First-principles data

r2SCAN ΔSCF on r2SCAN+rVV10 geometries run on clean monoclinic ZrO2(-111) slab, C atom (in C3H7O; bonded to 3 H and C; one of 2 alike) of reacted Ti(OiPr)4 (split into C9H21O3Ti (on O and Zr) and C3H7O (on Zr)), areal coverage of 0.56 per square nanometer (remark: not checked against measurements; other products may be lower) finished: core-level C 1s binding-energy shift (relative to C bonded to 3 H and C in gaseous Ti(OiPr)4) = -0.70 eV, initial-state part of the C 1s shift (relative to C bonded to 3 H and C in gaseous Ti(OiPr)4) = 0.25 eV, final-state (screening) part of the C 1s shift (relative to C bonded to 3 H and C in gaseous Ti(OiPr)4) = -0.95 eV
rev-vdW-DF2 run on reaction MoCp2Cl2* → Mo(cyclo[CCHCHCHCH])CpCl2* + H* on Mo(110) precovered with 9.1 CO per nm², periodic surface cell of 1.75 square nanometres finished: C-H distance in the transition state (breaking bond) = 1.50 Å, magnitude of the transition state's imaginary frequency (rigid slab) = 1006 cm-1, net Bader charge on the adsorbate in the transition state = -0.23 e, zero-point correction to the forward barrier = -0.17 eV
r2SCAN+rVV10 with PBEsol's Born charges and ε∞ run on Ruddlesden-Popper Sr4Zr3O10, (001) film at -2% biaxial strain, space group P21/c, the ideal Ruddlesden-Popper cell's axes a ≤ b, single domain at 0 K and fixed strain (remark: not checked against measurements; the Ruddlesden-Popper cell can't hold tilts that may lower it) finished: permittivity between fields of ±1 MV/cm (normal to the film) = 22.7, polarization induced by 1 MV/cm (normal to the film) = 1.92 μC/cm², energy density stored at 1 MV/cm (normal to the film) = 0.96 J/cm³
DFT (r2SCAN) run on zinc sulfide (F-43m), tensile axis ∥ [100], all other σij = 0 finished: distance between the Zn-S neighbours that the load stretches most (at 12.5% tensile strain) = 2.377 Å, distance between the Zn-S neighbours that the load stretches most (at 15% tensile strain) = 2.389 Å, distance between the Zn-S neighbours that the load stretches most (at 17.5% tensile strain) = 2.403 Å, distance between the Zn-S neighbours that the load stretches most (at 20% tensile strain) = 2.418 Å, distance between the Zn-S neighbours that the load stretches most (at 22.5% tensile strain) = 2.435 Å, distance between the Zn-S neighbours that the load stretches most (at 25% tensile strain) = 2.452 Å